Calculated properties

compound, case, theory, remark, result
clean TiN(100) surface, "MoCl5 adsorbed on a full inhibitor layer of iodoethane (bound by EtI → C2H5* + I*; 1.7 per nm²), 1.78 nm² cell", r2SCAN+rVV10, "not checked against measurements; its electronic state is in doubt; the inhibitors move aside, over an unknown barrier", molecular adsorption energy (negative if bound) -5.46 eV
amorphous HfO2 with 6.7×10¹⁴ OH/cm², "reaction O-H* + Hf(NO3)4 → O-Hf(NO3)3* + HNO3 at a full inhibitor layer of butanethiol (bound by BuSH + OH* → C4H9S* + H2O; 3.3 per nm²), less one molecule per cell,, 1.19 nm² cell", optB88-vdW//r2SCAN+rVV10, not checked against measurements; one patch of a glass that a learned potential made, reaction energy (from the separated reactants to the separated products) -0.71 eV
clean (111) surface of copper, "reaction Ru(tmm)(CO)3 → Ru(tmm)(CO)2* + CO* (Ru(tmm)(CO)3 = tricarbonyl(trimethylenemethane)ruthenium) at a full inhibitor layer of ethanol (bound by EtOH → C2H5O* + ½ H2; 4.7 per nm²), 1.48 nm² cell, gas at 10 Pa", transition-state theory on rev-vdW-DF2//r2SCAN+rVV10, "not checked against measurements; the inhibitors move aside, over an unknown barrier; the top may be a constrained point on the way into the layer; with estimated vibrations", "log10 of the rate constant of the reaction from the adsorbed state in s⁻¹ (250 °C) -1.8; log10 of the reverse rate constant in s⁻¹ (250 °C) 7.4; log10 of the forward rate per site in s⁻¹, ignoring the reverse reaction (250 °C) -13.4"
clean (0001) surface of ruthenium, "reaction Ru(acac)3 → C15H20O6Ru* + H* (by C-H scission; Ru(acac)3 = tris(acetylacetonato)ruthenium) at a full inhibitor layer of butanethiol (bound by BuSH → C4H9S* + ½ H2; 5.7 per nm²), 1.57 nm² cell, gas at 10 Pa", transition-state theory on r2SCAN+rVV10, "not checked against measurements; a surface atom is drawn up, over an unknown barrier; from a constrained structure, not a true saddle; with estimated vibrations", Arrhenius activation energy of the reaction from the adsorbed state (250 °C) 4.06 eV; log10 of the prefactor of the reaction from the adsorbed state in s⁻¹ (250 °C) 9.0; log10 of the rate constant of the reaction from the adsorbed state in s⁻¹ (250 °C) -30.1; log10 of the reaction probability per collision (250 °C) -43.4
clean (110) surface of tungsten, "reaction [C2H3O2]* + WF6 → F* + [C2H3O2]WF5* at a full inhibitor layer of acetic acid (bound by AcOH → C2H3O2* + ½ H2; 7.4 per nm²), less one molecule per cell,, 1.48 nm² cell", rev-vdW-DF2//r2SCAN+rVV10, not checked against measurements; a higher saddle may lie on the way; an unconfirmed saddle, transition-state energy (relative to the separated reactants) 2.06 eV
"amorphous SiO2 with 4.1 OH per nm², carrying the product of O-H* + CoCp2 → O-Co(C5H5)* + CpH", "H2 adsorbed, 1.45 nm² cell", transition-state theory on r2SCAN+rVV10, not checked against measurements; one patch of a glass that a learned potential made; the precursor's own reaction is doubtful; the slab has a lower form, Arrhenius activation energy of molecular desorption (250 °C) 0.40 eV; log10 of the prefactor of molecular desorption in s⁻¹ (250 °C) 15.7; log10 of the rate constant of molecular desorption in s⁻¹ (150 °C) 11.0; log10 of the rate constant of molecular desorption in s⁻¹ (250 °C) 11.9; log10 of the rate constant of molecular desorption in s⁻¹ (350 °C) 12.5; log10 of the rate constant of molecular desorption in s⁻¹ (450 °C) 13.0
"amorphous MoO3 with 4.1 OH per nm² (a model of molybdenum's native oxide), carrying the product of Ru(dmbd)(CO)3 → Ru(dmbd)(CO)2* + CO", "reaction Ru(dmbd)(CO)2* + H2 → Ru(dmbd)(CO)(H2)* + CO, 1.46 nm² cell", rev-vdW-DF2//r2SCAN+rVV10, "not checked against measurements; from a constrained structure, not a true saddle; its electronic state is in doubt; one patch of a glass that a learned potential made; the precursor's own reaction is doubtful", activation barrier (from the adsorbed state) 1.09 eV; transition-state energy (relative to the separated reactants) 1.24 eV